Simulation summary

Q: What does PBE give for PtPd2(001) surface (I4/mmm, no. 139) (17.8 Å thick layer)?
A: The γ_surf is 1.55 J m-2.

Task: estimate the SevenNet-l3i5 (machine-learned potential) result for the (11-20) surface of FeCoSi4 (R-3m) (3.8 Å film).
Answer: γ_surf 1.78 J m-2

When SiO2 (phase not stated) is measured, the mean surface energy is 0.3 J/m².
Q: What does BKS (force field) give for the (001) surface of stishovite (SiO2) (P42/mnm) (5.3 Å film)?
A: The γ_surf is 2.86 J m-2.

Q: What does PBEsol give for HfZr2CN2(010) surface (Imm2, no. 44) (4.6 Å thick layer)?
A: The γ_surf is 1.82 J m-2.

Q: What does PBE give for Ti2N2O(110) surface (Cmc21, no. 36) (15.6 Å thick layer) (remark: doubtful: the cells may differ in a second way, such as a distortion that only some of them made, so their differences needn't come from the stated change)?
A: The γ_surf is 0.53 J m-2.

Q: What does r²SCAN give for the (11-20) surface plane of akimotoite (MgSiO3) (7.1 Å thick layer) (remark: doubtful: it includes the strain energy of another functional's geometry)?
A: The γ_surf is 1.56 J m-2.

Q: What does PBEsol give for the (010) surface of Ga4AlAs4Sb (Cm) (8.2 Å film)?
A: The γ_surf is 0.67 J m-2.

Task: estimate the PET-OMat-S (machine-learned potential) result for K2PtH4(100) surface (I4/mmm, no. 139) (14.2 Å thick layer).
Answer: γ_surf 0.22 J m-2

Q: What does r2SCAN+rVV10 give for LaRu2P2(101) surface (I4/mmm, no. 139) (3.8 Å thick layer) (remark: doubtful: it includes the strain energy of another functional's geometry)?
A: The γ_surf is 1.87 J m-2.

Task: estimate the LDA result for ordered Sc0.5Ga0.5N(11-20) surface (P3m1, no. 156) (8.4 Å thick layer) (remark: doubtful: it includes the strain energy of another functional's geometry).
Answer: γ_surf 1.67 J m-2

Q: What does PBEsol give for the (111) surface of GdPt3 (Pm-3m) (7.1 Å film)?
A: The γ_surf is 1.75 J m-2.

Q: What does MACE-MPA-0+D3(BJ) (machine-learned potential) give for GaAl2N3(010) surface (Imm2, no. 44) (4.7 Å thick layer)?
A: The γ_surf is 2.66 J m-2.

Q: What does LDA give for GaAl2NAs2(100) surface (Imm2, no. 44) (3.8 Å thick layer) (remark: doubtful: it includes the strain energy of another functional's geometry)?
A: The γ_surf is 0.64 J m-2.

Q: What does PBEsol give for C40 CrSi2(0001) surface (10.6 Å thick layer) (remark: doubtful: it includes the strain energy of another functional's geometry)?
A: The γ_surf is 2.17 J m-2.

Q: What does SevenNet-0 (machine-learned potential) give for ordered Zr0.5Ti0.5N(11-20) surface (P-6m2, no. 187) (7.6 Å thick layer)?
A: The γ_surf is 2.08 J m-2.

Q: What does r2SCAN+rVV10 give for the (100) surface of PtNiGe2 (Pmn21) (3.6 Å film) (remark: doubtful: it includes the strain energy of another functional's geometry)?
A: The γ_surf is 1.23 J m-2.

Task: estimate the PBE result for the (100) surface of PbSn4Se5 (I4/mmm) (6.3 Å film) (remark: doubtful: it includes the strain energy of another functional's geometry).
Answer: γ_surf 0.44 J m-2

Q: What does Stillinger-Weber (force field) give for wurtzite CdS(10-10) surface (P63mc, no. 186) (7.3 Å thick layer)?
A: The γ_surf is 0.80 J m-2.

Q: What does LDA give for the (001) surface of γ-TiCu (P4/nmm) (5.8 Å film) (remark: doubtful: it includes the strain energy of another functional's geometry)?
A: The γ_surf is 3.33 J m-2.

Task: estimate the LDA result for the (001) surface of rock-salt TiN (Fm-3m) (12.6 Å film).
Answer: γ_surf 1.66 J m-2

Task: estimate the SevenNet-l3i5 (machine-learned potential) result for CoNiCuAl3(010) surface (Amm2, no. 38) (8.2 Å thick layer).
Answer: γ_surf 1.29 J m-2

Q: What does r²SCAN give for the (010) surface of AlNbO4 (Pbcn) (5.6 Å film)?
A: The γ_surf is 0.85 J m-2.

Task: estimate the PBEsol result for the (100) surface of ReGe2 (C2/m) (4.0 Å film).
Answer: γ_surf 1.85 J m-2

Task: estimate the PBE result for Cu3Au-type La3In(111) surface (8.8 Å thick layer).
Answer: γ_surf 0.74 J m-2

Q: What does PET-OMat-S+D3(BJ) (machine-learned potential) give for ordered AlP0.6Sb0.4(100) surface (I-4m2, no. 119) (4.1 Å thick layer)?
A: The γ_surf is 0.77 J m-2.

Q: What does PET-OMat-S (machine-learned potential) give for the (100) surface of PtNiGeSi (Pmn21) (10.7 Å film)?
A: The γ_surf is 1.33 J m-2.

Q: What does rigid-ion Morse (force field) give for A-type Sc2O3(0001) surface (16.7 Å thick layer)?
A: The γ_surf is 0.53 J m-2.

Q: What does vdW-DF-cx give for CaGa(100) surface (Cmcm, no. 63) (3.9 Å thick layer) (remark: doubtful: it includes the strain energy of another functional's geometry)?
A: The γ_surf is 0.94 J m-2.

Task: estimate the PET-MAD-S 1.6 (machine-learned potential) result for orthorhombic PtSi(010) surface (Pnma, no. 62) (5.4 Å thick layer).
Answer: γ_surf 1.59 J m-2

Q: What does MACE-MPA-0 (machine-learned potential) give for the (10-10) surface of RbC8 (P6/mmm) (4.3 Å film)?
A: The γ_surf is 2.17 J m-2.

Task: estimate the PBE result for the (001) surface plane of wilkmanite (Ni3Se4) (C2/m, no. 12) (5.3 Å thick layer) (remark: doubtful: it includes the strain energy of another functional's geometry).
Answer: γ_surf 0.67 J m-2

Task: estimate the SevenNet-l3i5 (machine-learned potential) result for Sr2CoH6(111) surface (Fm-3m, no. 225) (8.6 Å thick layer).
Answer: γ_surf 0.35 J m-2